We ran HSE12s on the La2Sr(10-10) surface (No. 164) (9.8 Å slab) (remark: doubtful: it includes the strain energy of another functional's geometry) and found that its surface energy γ is 0.65 J m⁻².